DFT results

We ran DFT (r2SCAN) on an O atom (bonded to 3 Ga; 2.66 Å from the defect) at interstitial H (charge -1; as H on metal; nearest metals Ga at 1.6 Å, Ga at 2.2 Å, Ga at 3.2 Å, Ga at 3.3 Å and In at 3.4 Å) in a-InGaZnO (In:Ga:Zn = 1:4:1) (remark: not checked against measurements; a learned potential made the glass; usually not the lowest form at this charge; includes a lasting rearrangement of the glass; without the cell's charged background, about 0.2 eV higher per unit of positive charge; with the core hole its sign may differ) and found that its initial-state O 1s binding-energy shift (relative to its element's mean in the defect-free film) is -0.45 eV and its initial-state O 1s binding-energy shift (relative to the same atom without the defect) is 0.09 eV.

We ran rev-vdW-DF2 on Al(CH3)3 adsorbed on Al/Ni-terminated NiAl(110) precovered with 22.4 Ni per nm² (0.94 nm² cell) (remark: the surface itself rearranges; the program warned about an electronic state; the layer rearranges into a higher form than its reference, and a lower one may exist; an adsorbed state may be short-lived) and found that its net Bader charge on the adsorbate is 0.50 e, its work function change on adsorption is -1.03 eV and its highest harmonic wavenumber of the adsorbate is 3016 cm-1.

We ran ωB97M-V//ωB97X-D3(BJ) on the gas-phase dissociation ScMe2⁺ → ScMe + CH3⁺ (remark: not checked against measurements; spin-contaminated) and found that its dissociation energy at 0 K is 6.26 eV.

We ran DFT-PBEsol on Mg segregated at the Σ5 (310)[001] symmetric tilt grain boundary in bcc Mo (solute coverage of one atom per 0.78 nm²) (remark: only its sign in r2SCAN was checked against measurements) and found that its Rice-Wang change in the work of separation per solute atom (negative if embrittling) (solute at its most stable site on either fracture surface) is -2.00 eV.

We ran transition-state theory on rev-vdW-DF2//r2SCAN+rVV10 on the reaction O-H* + Mo(PhEt)2 → O-Mo(PhEt)(PhEt·H)* (Mo(PhEt)2 = bis(ethylbenzene)molybdenum) at a full inhibitor layer of trimethoxy(propyl)silane (bound by Si(nPr)(OMe)3 + H* → SiC5H13O2* + CH4O; 2.8 per nm²), less one molecule per cell, on amorphous SiO2 film surface with an areal OH density of 4.1/nm² (1.45 nm² periodic slab, gas held at 10 Pa) (remark: not checked against measurements; a spectator ligand has slipped on or left its metal; an unconfirmed saddle; one patch of a glass that a learned potential made; the product can fall back, so it assumes a further step that takes 1 s; the slab has a lower form; with estimated vibrations) and found that its log10 of the net rate per site in s⁻¹, ignoring competing reactions (150 °C) is -22.1, its log10 of the net rate per site in s⁻¹, ignoring competing reactions (250 °C) is -20.9 and its log10 of the net rate per site in s⁻¹, ignoring competing reactions (350 °C) is -20.1.

We ran HSE06-D3//r2SCAN+rVV10 on HF adsorbed at the bare (1-102) face of α-Al2O3 (coverage 0.82 per nm², reacted: split into F (on Al) and H (on O), 1 F-H bond opened) (remark: not checked against measurements) and found that its reactive adsorption energy from the gas (negative if exothermic) is -2.10 eV.

When Ti_3 on Si(111):CH3, one CH3 per outermost Si atom (adsorption only, no surface reaction) is calculated with r2SCAN+rVV10 (remark: this method missed its lab check; rests on an intact structure that is metastable against reacting with the surface), the energy of the heaped or upright form less the flat-lying form is 0.20 eV.

When a surface Al atom (bonded to 6 Ru and 3 Al, and to S of the adsorbate; 0.1 Å above the adsorbate-free surface's top heavy atom) beside intact adsorbed SOCl2 on clean (110)-oriented RuAl surface (surface concentration Γ = 1.00 nm⁻²) is calculated with r2SCAN on r2SCAN+rVV10 geometries (remark: partly dissociated, with a bond stretched by over 18%; at best metastable, as a reacted form is lower), the Bader charge of Al (ground state) is 1.81 e and the Bader charge of Al (with the core hole, counting its charge) is 0.47 e.

When a silicon interstitial defect in 2H-WSe2 is calculated with r2SCAN+rVV10, the distance from the Si atom to its nearest neighbour, Se (charge 0) is 2.10 Å, the distance from the Si atom to its nearest neighbour, Se (charge -1) is 2.10 Å and the distance from the Si atom to its nearest neighbour, Se (charge -2) is 2.09 Å.

When atomic silicon adsorbed on ruthenium (0001) is calculated with r2SCAN+rVV10//rev-vdW-DF2 (remark: the same calculation in rev-vdW-DF2 missed its lab check), the formation energy (against SiH4(g) and H2(g)) is -1.30 eV.

When the gas-phase ligand-exchange reaction MoO2Br2 + BH3 → MoH(O)2Br + BH2Br is calculated with ωB97X-D3(BJ), the Mo-H distance (new bond in the first product) is 1.70 Å, the Mo-H Mayer bond order (new bond in the first product) is 0.93, the Hirshfeld charge on the Mo in the first product is 0.83 e, the B-Br distance (new bond in the second product) is 1.89 Å, the B-Br Mayer bond order (new bond in the second product) is 1.34 and the Hirshfeld charge on the B in the second product is 0.15 e.

When an isolated MgO(100) slab of 8 cation planes built from the B1 (Fm-3m) phase (2×2 surface unit cell, area 35 Å², NH3 adsorbed on both sides, 1 on each) is calculated with r2SCAN+rVV10 (remark: not checked against measurements), the surface stress along the cell's 5.92 Å edge (positive if tensile) is 3.05 N/m, the surface stress perpendicular to the cell's 5.92 Å edge (positive if tensile) is 3.05 N/m and the magnitude of the shear surface stress along the cell's 5.92 Å edge is 0.03 N/m.

When a free-standing (100) film of 6 cation layers cut from antipolar orthorhombic (Pbca) HfO2 (indexed on a 10.0 × 5.2 × 5.0 Å cell, with 1 HCl taken up on each face per 26 Å² cell) is calculated with r2SCAN+rVV10 (remark: not checked against measurements), the mean bond length of Cl bound to 1 cation (at the surface) is 2.44 Å, the mean Bader charge of Cl bound to 1 cation (at the surface) is -0.66 e, the mean bond length of O bound to 2 cations (at the surface) is 1.97 Å, the mean Bader charge of O bound to 2 cations (at the surface) is -1.21 e, the mean bond length of O bound to 4 cations (at the surface) is 2.19 Å and the mean Bader charge of O bound to 4 cations (at the surface) is -1.35 e.

We ran DFT-PBEsol on F diffusion along the Σ5 (210)[001] symmetric tilt grain boundary in fcc Al (remark: the same calculation in r2SCAN missed its lab check) and found that its energy of the substitutional F above the most stable state of F there is 0.00 eV, its energy of the pair of substitutional F and a vacancy on Al sites above the most stable state of F there is 0.32 eV and its energy of the interstitial F above the most stable state of F there is 0.08 eV.

We ran DFT (r2SCAN) on chlorine at the coincidence-lattice interface between Ru(0001) and the Si-terminated (111) face of cubic 3C-SiC (areal solute density 1/0.76 nm⁻², commensurate 4:3 surface cells, θ = 30°, ε(SiC) = 1.4%, 1.4%) (remark: this method missed its lab check; an idealized interface, with no sites tried inside the SiC; includes a transfer of charge that parted faces wouldn't have) and found that its Rice-Wang change in the work of separation per solute atom (negative if embrittling) (solute on the SiC fracture surface) is -5.13 eV and its change in the work of separation per area (solute on the SiC fracture surface) is -1.08 J/m².

When the reaction Si-H + H2 → Si-H + H2 of one molecule with one Si-H bond in Si44N62H26 model of a-SiN:H with 20% hydrogen content (one representative 1.45 Å bond, attacked Si coordinated by 1 H and 3 N, leaving H by 1 Si) is calculated with transition-state theory on r2SCAN+rVV10 (remark: not checked against measurements; the glass is a bond-switching model; may be several orders of magnitude too high; a higher saddle may lie on the way; no tunnelling or back reaction), the log10 of the rate constant in s⁻¹ (once the molecule is beside the bond, 25 °C) is -23.5 and the log10 of the rate per bond in s⁻¹ (in equilibrium with the gas at 1 bar, 25 °C) is -40.0.

We ran PBE0-D3(BJ)//ωB97X-D3(BJ) on the gas-phase ion-pair formation e⁻ + Ru(Me-amd) → Ru⁺ + Me-amd⁻ + e⁻ (Me-amd: N,N'-dimethylacetamidinato) (remark: not checked against measurements; a ground state's spin is unsure; an atom's spin-orbit lowering may be too small) and found that its thermochemical threshold energy at 0 K is 8.41 eV.

When an arsenic substitutional on silicon in 3C-SiC (space group No. 216) (q = +1, defect density 1×10²⁰ cm⁻³, without phonon-carrier scattering) is calculated with HSE06 (partly with r2SCAN force constants) + T-matrix and Boltzmann transport (remark: the same calculation in r2SCAN missed its lab check on dopants that give free carriers), the mean phonon-defect scattering rate from the mass change alone (2 THz) is 0.21 ns⁻¹, the mean phonon-defect scattering rate from the mass change alone (3 THz) is 1.4 ns⁻¹, the mean phonon-defect scattering rate from the mass change alone (4 THz) is 6.4 ns⁻¹, the mean phonon-defect scattering rate from the mass change alone (6 THz) is 120 ns⁻¹, the mean phonon-defect scattering rate from the mass change alone (8 THz) is 120 ns⁻¹ and the mean phonon-defect scattering rate from the mass change alone (12 THz) is 51 ns⁻¹.

When a single Mo adatom on the Cu(100) surface alloy with 25 at.% Ge in the outermost layer is calculated with r2SCAN+rVV10 (remark: this method missed its lab check on metal adatoms; the adatom is metastable, as it's lower once it enters or rearranges the surface; the added element's arrangement is assumed), the adsorption energy from the free atom (negative if bound) is -2.522 eV.

We ran DD-PBE0 on HSE06 geometries on a vacancy of Al next to interstitial H in wurtzite AlN (space group P63mc) (charge 0, spin 1, about Cs symmetry, nucleus: Al with 4 N at 1.87 to 1.89 Å, 1.89 Å from the atom with the most spin, mean of 2 alike) (remark: the isotropic part lacks core polarization) and found that its isotropic ²⁷Al hyperfine coupling a is -11.7 MHz and its axial ²⁷Al hyperfine coupling b (A∥ = a + 2b) is 0.82 MHz.

We ran ωB97M-V//ωB97X-D3(BJ) on the gas-phase dissociative electron attachment e⁻ + SiHClBr2 → SiHClBr + Br⁻ (remark: not checked against measurements) and found that its thermochemical threshold energy at 0 K is 0.68 eV.

When FE BaTiO3 (tetragonal, P4mm, (001) orientation) contacted on both sides by TiC(001) electrodes shorted together (17 cation planes thick, ending in BaO, rock-salt TiC strained to fit the film, abrupt single-domain model, planes counted from the interface that the polarization points away from) is calculated with r2SCAN+rVV10 (remark: not checked against measurements; the electrode is strained by up to 8.2%), the density of states at the Fermi level in cation plane 13 is 8.3e-05 per eV per cation, the density of states at the Fermi level in cation plane 14 is 0.0031 per eV per cation, the density of states at the Fermi level in cation plane 15 is 5.1e-05 per eV per cation, the density of states at the Fermi level in cation plane 16 is 0.00075 per eV per cation and the density of states at the Fermi level in cation plane 17 is 0.0019 per eV per cation.

We ran hybrid DFT (HSE06) on interstitial hydrogen near the 4H-SiC(1-100)/SiO2 interface (site in a-SiO2 at 5.6 Å from interface no. 2, bound to 1 O in the +1 state and to 1 Si in the -1 state) (remark: one site in one model; a metastable level; the H stays a proton, with its electrons on the stack's own atoms; this method missed its lab check) and found that its transition level above valence band of 4H-SiC (+1/0) is 2.78 eV, its transition level below conduction band of 4H-SiC (+1/0) is 0.35 eV, its transition level above valence band of amorphous SiO2 (+1/0) is 5.13 eV, its transition level below conduction band of amorphous SiO2 (+1/0) is 2.35 eV, its transition level above valence band of 4H-SiC (0/-1) is 1.64 eV and its transition level below conduction band of 4H-SiC (0/-1) is 1.49 eV.

When an inhibitor layer of phenol (bound by phenol → C6H5O* + ½ H2) on clean W(110) (1.48 nm² of surface per supercell) is calculated with rev-vdW-DF2//r2SCAN+rVV10 (remark: r2SCAN+rVV10 missed its lab check on layers' densities and losses), the reaction energy per added molecule (from 0 to 0.7 per nm²) is -3.08 eV, the reaction energy per added molecule (from 0.7 to 1.3 per nm²) is -3.14 eV, the reaction energy per added molecule (from 1.3 to 2 per nm²) is -3.26 eV and the reaction energy per added molecule (from 2 to 2.7 per nm²) is -1.50 eV.

We ran ωB97M-V//r2SCAN+rVV10 on the reaction Al(acac)* + 2 F* → Al vacancy + AlF2(acac)(g) at a top Al atom (originally bonded to 5 F) on α-AlF3(01-12) at the pentacoordinated surface site (periodic surface cell, 1.92 nm² in area) (remark: not checked against measurements) and found that its desorption energy of the etch product is 5.57 eV.

When the gas-phase dissociative electron attachment e⁻ + 2-C5F8 → C2F5 + CF3CC⁻ (parent molecule: octafluoro-2-pentyne) is calculated with ωB97M-V//ωB97X-D3(BJ) (remark: not checked against measurements), the thermochemical threshold energy at 0 K is 1.19 eV.

When an O atom (bonded to 1 In and 2 Ga at 1.82 to 2.12 Å) in a-InGaZnO4 cooled at a rate of 270 × 10¹² K/s (pristine structure from quench run 2) is calculated with LAK on r2SCAN geometries (remark: such values missed their lab check; a learned potential made the glass), the quadrupole coupling C_Q of ¹⁷O is 4.20 MHz.

When the formation of [AgCl2]⁻ from [AgCl(H2O)3] and Cl⁻ in aqueous solution with release of 3 H2O is calculated with r2SCAN-D4/SMD//B3LYP-D4 with 12 explicit outer waters (remark: the same calculation in ωB97M-V/SMD missed its lab check; the method's mean absolute error on like measurements is 1.9 log units), the log10 of the binding constant at 25 °C is 2.7.

When an O atom (bonded to 4 In at 2.12 to 2.35 Å) in amorphous In-Ga oxide (In:Ga = 3:1) (defect-free, quenched sample 1) is calculated with DFT (r2SCAN) (remark: such values missed their lab check; a learned potential made the glass; the sign means little, as η is near 1), the quadrupole coupling C_Q of ¹⁷O is -1.87 MHz and the field-gradient asymmetry η is 1.

We ran DFT (r2SCAN) on Ga segregated to a substitutional site at the Σ5 (310)[001] STGB in fcc Ag (uniaxial tensile strain along the GB normal at 0 K with fixed transverse dimensions, one gallium atom per 0.27 nm² of GB, bicrystal of 40 sites, 4.1 Å wide at its narrowest, 13 Å between GBs, strain measured from the undoped bicrystal's length) and found that its distance between the Ag-Ag neighbours that the load stretches most (at 0% strain) is 3.31 Å and its radius of the largest void, to the nearest nucleus (at 0% strain) is 2.3 Å.

We ran PBEsol on rescaled r2SCAN geometries (VASP) on Ge on Sb's site at the antiphase boundary on (110) in GaSb (space group F-43m) (charge -1, relative to its site in the bulk) (remark: not checked against measurements) and found that its site energy (1.2 Å from the fault's middle, beside 3 Ga and 1 Sb) is -0.101 eV and its site energy (3.2 Å from the fault's middle, beside 4 Ga) is 0.019 eV.

When the gas-phase dissociative electron attachment e⁻ + SiMe2(OSiMe3) → SiMe(OSiMe3)⁻ + CH3 is calculated with B2GP-PLYP-D3(BJ)//ωB97X-D3(BJ) (remark: not checked against measurements), the thermochemical threshold energy at 0 K is 2.13 eV.